DFT results

ordered CdS0.25Se0.25Te0.5 in P-4m2 / PBEsol / bulk modulus 48 GPa
La2MnIr3P4 in P-4m2 / SevenNet-0 (machine-learned potential) / bulk modulus 102 GPa
PbAgZr in I4/mmm / MACE-MPA-0 (machine-learned potential) / bulk modulus 94 GPa
Mg3Cu3Sb4 in P-43m / PET-OMat-S (machine-learned potential) / bulk modulus 51 GPa
C22H32S4 in P-1 / r2SCAN+D3(BJ) / bulk modulus 12 GPa
Cd4Al2Sr3 in C2/m, using the Sr3Al2Sn4 cell parameters / PET-OMat-S (machine-learned potential) / bulk modulus 28 GPa
Pb2LiKS3 in Cm / PBEsol / bulk modulus 11 GPa
α-CdCs2I4 in P21/m / r2SCAN / bulk modulus 8 GPa
ordered Mg0.5Cd0.5Zn2Rh4Si in I4/mmm / SevenNet-l3i5 (machine-learned potential) / bulk modulus 169 GPa
AuCs2P in Cmcm / PBEsol / bulk modulus 20 GPa
Pd3MoSi5 in P3m1 / PBEsol / bulk modulus 149 GPa
Ir7Zr in Fm-3m / PBEsol / bulk modulus 340 GPa
Mo2TiSi2C5 in P3m1 / PET-OMAD-S (machine-learned potential) / bulk modulus 210 GPa
Cu5AuAg2 in Amm2 / EAM (force field) / bulk modulus 118 GPa
PdRbCsGe2 in P-6m2 / LDA / bulk modulus 21 GPa
Ba3Y2MoO9 in P-3m1 / PET-OMat-S (machine-learned potential) / bulk modulus 115 GPa
Cu3PdMg2 in R-3m / PET-OMat-S (machine-learned potential) / bulk modulus 99 GPa
Mn2CrMgB4 in Pmmm / SevenNet-0 (machine-learned potential) / bulk modulus 233 GPa
FeMn2Ge3 in Cmmm / PBEsol / bulk modulus 156 GPa
Zr2TiNb2N5 in R3m / MACE-MPA-0 (machine-learned potential) / bulk modulus 273 GPa
Sc2Zn5In in Amm2 / MACE-MPA-0 (machine-learned potential) / bulk modulus 64 GPa
Rb2GeSb2 in Ibam, using the Rb2SnSb2 cell parameters / SevenNet-0+D3(BJ) (machine-learned potential) / bulk modulus 11 GPa
SrB6 in Pm-3m / HSE06 / bulk modulus 154 GPa
AuRbCs4O2S in P4/mmm / PBEsol / bulk modulus 23 GPa